Computed values

interstitial O in amorphous InGaZnO4 (cooled at 3 K/ps), at a site where it rests at charge 0 as a peroxide ion, with O bonded to Ga at 2.06 Å, In at 2.37 Å, In at 2.44 Å, and O bonded to Ga at 1.86 Å, In at 2.44 Å, Fermi level at the conduction band minimum, against ½O2 by HSE06 (relaxed in HSE06) (remark: a learned potential made the glass; not checked against measurements, and a related check on crystals missed; one site in one model; includes a lasting rearrangement of the glass) => E_form, charge state 0 0.78 eV